r2SCAN+rVV10 run on Ru(0001) with one hcp-bound O atom per four top-layer Ru atoms (2×2 periodicity), surface Ru atom (bonded to O and 9 Ru, and to C of the adsorbate; 1.0 Å below the adsorbate-free surface's top heavy atom; one of 2 alike) beside the adsorbed product of the step ZnEt2 → ZnEt* + Et*, surface coverage 0.99 nm⁻² (remark: the product may have lower forms) finished: r(Ru-O) = 2.03 Å, lower end of the Ru–Ru bond-length range = 2.54 Å, Ru-Ru bond length (max) = 2.87 Å, d(Ru–C_ads) = 2.18 Å